CsKMg₂F₆ in Fm3̄m, cubic; r2SCAN, quasi-harmonic to first order; average linear CTE at 300 K (r2SCAN): 19.5 ppm/°C; average Grüneisen parameter at 300 K (r2SCAN): 1.59; constant-volume thermal pressure coefficient at 300 K from the r2SCAN functional: 4.19 MPa/K
MoAlSi in P3212; r2SCAN, quasi-harmonic to first order; average linear CTE at 300 K (r2SCAN): 7.2 ppm/°C; mean linear CTE (300–1000 K, r2SCAN): 8.1 ppm/°C; average Grüneisen parameter at 300 K (r2SCAN): 1.58; constant-volume thermal pressure coefficient at 300 K from the r2SCAN functional: 4.01 MPa/K; vs observed: MoAlSi (TaSi2 type, P6222): linear thermal expansion coefficient = 10.8 10⁻⁶/K (along c, mean up to 800 C, X-ray lattice parameters)
PrNi₂As₂ in P4/nmm, tetragonal; r2SCAN, quasi-harmonic to first order; average linear CTE at 300 K (r2SCAN): 13.7 ppm/°C; mean linear CTE (300–1000 K, r2SCAN): 14.2 ppm/°C; average Grüneisen parameter at 300 K (r2SCAN): 2.15; constant-volume thermal pressure coefficient at 300 K from the r2SCAN functional: 5.10 MPa/K
La₂ThBe₃Si₃ in P6₃/mcm, hexagonal; r2SCAN+rVV10, quasi-harmonic to first order; average linear CTE at 300 K (r2SCAN): 7.4 ppm/°C; mean linear CTE (300–1000 K, r2SCAN): 8.3 ppm/°C; average Grüneisen parameter at 300 K (r2SCAN): 1.15; constant-volume thermal pressure coefficient at 300 K from the r2SCAN functional: 2.07 MPa/K
Al₄Si₇P₅ in P4̄m2, tetragonal; r2SCAN, quasi-harmonic to first order; average linear CTE at 300 K (r2SCAN): 3.5 ppm/°C; mean linear CTE (300–1000 K, r2SCAN): 4.6 ppm/°C; average Grüneisen parameter at 300 K (r2SCAN): 0.57; constant-volume thermal pressure coefficient at 300 K from the r2SCAN functional: 0.95 MPa/K
cubic Ca₂Si; r2SCAN, quasi-harmonic to first order; average linear CTE at 300 K (r2SCAN): 13.4 ppm/°C; mean linear CTE (300–1000 K, r2SCAN): 14.1 ppm/°C; average Grüneisen parameter at 300 K (r2SCAN): 1.23
SrS₂ in C2/c, monoclinic; r2SCAN, quasi-harmonic to first order; average linear CTE at 300 K (r2SCAN): 16.1 ppm/°C; mean linear CTE (300–1000 K, r2SCAN): 16.8 ppm/°C; average Grüneisen parameter at 300 K (r2SCAN): 1.39
NaIn in Fd3̄m, cubic; r2SCAN, quasi-harmonic to first order; average linear CTE at 300 K (r2SCAN): 33.8 ppm/°C; average Grüneisen parameter at 300 K (r2SCAN): 1.69; constant-volume thermal pressure coefficient at 300 K from the r2SCAN functional: 2.76 MPa/K
Pr₂Ni₅B₄ in C2/m, monoclinic; r2SCAN, quasi-harmonic to first order; average linear CTE at 300 K (r2SCAN): 9.1 ppm/°C; mean linear CTE (300–1000 K, r2SCAN): 10.5 ppm/°C; average Grüneisen parameter at 300 K (r2SCAN): 1.49; constant-volume thermal pressure coefficient at 300 K from the r2SCAN functional: 4.06 MPa/K
SmTeBr in Pnma, orthorhombic; r2SCAN, quasi-harmonic to first order; average linear CTE at 300 K (r2SCAN): 16.1 ppm/°C; average Grüneisen parameter at 300 K (r2SCAN): 2.01; constant-volume thermal pressure coefficient at 300 K from the r2SCAN functional: 2.84 MPa/K; linear thermal expansion coefficient along the a axis at 300 K (r2SCAN): 20.9 ppm/°C; r2SCAN lattice thermal expansion coefficient (1/b)(db/dT) at 300 K: 10.1 ppm/°C; c-axis CTE at 300 K (r2SCAN): 17.2 ppm/°C
SmNbO₄ in P2/c, monoclinic; r2SCAN, quasi-harmonic to first order; average linear CTE at 300 K (r2SCAN): 7.2 ppm/°C; mean linear CTE (300–1000 K, r2SCAN): 8.3 ppm/°C; average Grüneisen parameter at 300 K (r2SCAN): 1.35; constant-volume thermal pressure coefficient at 300 K from the r2SCAN functional: 3.34 MPa/K
PrNi₅ in P6/mmm, hexagonal; r2SCAN, quasi-harmonic to first order; average linear CTE at 300 K (r2SCAN): 11.1 ppm/°C; mean linear CTE (300–1000 K, r2SCAN): 11.8 ppm/°C; average Grüneisen parameter at 300 K (r2SCAN): 1.72; constant-volume thermal pressure coefficient at 300 K from the r2SCAN functional: 4.93 MPa/K
LiZnSb in F-43m; r2SCAN, quasi-harmonic to first order; average linear CTE at 300 K (r2SCAN): 18.0 ppm/°C; mean linear CTE (300–1000 K, r2SCAN): 19.0 ppm/°C; average Grüneisen parameter at 300 K (r2SCAN): 1.38
BaZr(BO₃)₂ in R3̄, rhombohedral; r2SCAN, quasi-harmonic to first order; average linear CTE at 300 K (r2SCAN): 4.7 ppm/°C; mean linear CTE (300–1000 K, r2SCAN): 5.7 ppm/°C; average Grüneisen parameter at 300 K (r2SCAN): 0.56
AlGe₃Si₆ in I4̄m2, tetragonal; r2SCAN, quasi-harmonic to first order; average linear CTE at 300 K (r2SCAN): 3.4 ppm/°C; mean linear CTE (300–1000 K, r2SCAN): 4.3 ppm/°C; average Grüneisen parameter at 300 K (r2SCAN): 0.50
TmNiSn in Pnma, orthorhombic; r2SCAN, quasi-harmonic to first order; average linear CTE at 300 K (r2SCAN): 12.1 ppm/°C; mean linear CTE (300–1000 K, r2SCAN): 12.5 ppm/°C; average Grüneisen parameter at 300 K (r2SCAN): 1.76; constant-volume thermal pressure coefficient at 300 K from the r2SCAN functional: 3.66 MPa/K
TbFeC₂ in Amm2, orthorhombic; r2SCAN, quasi-harmonic to first order; average linear CTE at 300 K (r2SCAN): 6.8 ppm/°C; mean linear CTE (300–1000 K, r2SCAN): 7.6 ppm/°C; average Grüneisen parameter at 300 K (r2SCAN): 1.17; constant-volume thermal pressure coefficient at 300 K from the r2SCAN functional: 2.90 MPa/K
Mg₃Pd₂AuH₃ in Pmmm, orthorhombic; r2SCAN, quasi-harmonic to first order; average linear CTE at 300 K (r2SCAN): 22.7 ppm/°C; average Grüneisen parameter at 300 K (r2SCAN): 2.24
full-Heusler TmNi₂Sn; r2SCAN, quasi-harmonic to first order; average linear CTE at 300 K (r2SCAN): 16.8 ppm/°C; mean linear CTE (300–1000 K, r2SCAN): 17.2 ppm/°C; average Grüneisen parameter at 300 K (r2SCAN): 2.53; constant-volume thermal pressure coefficient at 300 K from the r2SCAN functional: 6.41 MPa/K
beta-BeO; r2SCAN, quasi-harmonic to first order; average linear CTE at 300 K (r2SCAN): 4.6 ppm/°C; mean linear CTE (300–1000 K, r2SCAN): 7.8 ppm/°C; average Grüneisen parameter at 300 K (r2SCAN): 0.93; vs observed: BeO (P63mc): linear thermal expansion coefficient = 9 10⁻⁶/K (mean value), Grüneisen parameter = 1.27